Calculated properties

Compound; Symmetry; Case; Method; Remark; Result
alpha-quartz GeO2; P3121; N on O's site next to a vacancy of O; HSE06 hybrid DFT; "N_O–v_O(+2) has rearranged away from the named sites; a lower state of N_O–v_O(+2) may be missing; the host may rearrange around N_O(+2)"; binding energy (positive if they attract) (Fermi level at the host's own trapped hole's level) -1.95 eV
Be2Na4K2O5; P4_2/mnm, No. 136; point defect Ba_K, in the growth that favours it most; r²SCAN with HSE06 band edges; further charges may be stable; formation energy with Fermi level in mid gap -0.32 eV
GaAs; -; S_As–Te_As complex; r2SCAN meta-GGA; -; lowest energy found relative to the nearest pair (charge +2, 5.67 Å apart) -0.07 eV
AlTaMn2 (111); Fm-3m, No. 225; top layer a half layer of Mn, then Ta and, on the other side, top layer a half layer of Mn, then Al; r2SCAN meta-GGA; -; "mean surface energy 2.33 J/m²; mean tensile surface stress averaged over directions 1.1 N/m"
AgCuGa2Se4; I-4; (101) surface, ending in Se over Ga, from the bulk band edges; r2SCAN meta-GGA; -; ionization energy 5.37 eV
Ru2NbY2 (001); Immm, No. 71; top layer Y, then NbRu2; r2SCAN meta-GGA; -; surface energy 1.51 J/m2
GaCr2V (100); Ama2, No. 40; top layer VCrGa, then Cr; r2SCAN meta-GGA; -; work function 4.65 eV
Sr4Bi2O; I4/mmm; (101) surface, ending in SrO over Sr, from the bulk band edges; r²SCAN+rVV10; -; ionization energy 2.26 eV